{"formula": "zinc silicon nitride", "sg": "P3m1", "case": "neutral point defect V_N (next to 1 Si), -0.75% biaxial epitaxial strain on (0001) (ordered-phase indexing), 36-atom simulation cell", "xc": "PBEsol", "largest displacement magnitude among host-lattice atoms [Å]": 0.270}